Simulation summary

formula  system  theory  remark  result
ligand exchange [Zn(H2O)6]²⁺ + HS⁻ ⇄ [Zn(HS)(H2O)4]⁺ + 2 H2O in aqueous medium  ligand, in any protonation state: sulfide  PBE0-D3(BJ)/SMD//B3LYP-D4 with no outer waters  the same calculation in ωB97M-V/SMD missed its lab check; the method's mean absolute error on like measurements is 8.8 log units  log10 of the association constant at 25 °C 14.4
formation of [Bi(C3H4N2)(OH)(H2O)4]²⁺ and 3 H2O from [Bi(H2O)8]³⁺ and C3H3N2⁻ in aqueous solution  ligand, in any protonation state: pyrazole  PBE0-D3(BJ)/SMD//B3LYP-D4 with no outer waters  the same calculation in ωB97M-V/SMD missed its lab check; the method's mean absolute error on like measurements is 8.8 log units  log10 of the association constant at 25 °C 24.4
ligand substitution reaction [Ga(H2O)6]³⁺ + N2H4 → [Ga(N2H5)(OH)(H2O)4]³⁺ + H2O in water  ligand, in any protonation state: hydrazine  ωB97M-V/SMD//B3LYP-D4 with 12 explicit outer waters  this method missed its lab check; the method's mean absolute error on like measurements is 1.8 log units  log10 of the association constant at 25 °C 0.7; ΔG° of reaction at 25 °C -3.7 kJ mol⁻¹
substitution of C3H3N2⁻ for H2O in aqueous [Ru(H2O)6]³⁺ to form [Ru(C3H4N2)(OH)(H2O)4]²⁺  ligand, in any protonation state: pyrazole  PBE0-D3(BJ)/SMD//B3LYP-D4 with no outer waters  the same calculation in ωB97M-V/SMD missed its lab check; the method's mean absolute error on like measurements is 8.8 log units  log10 of the association constant at 25 °C 36.3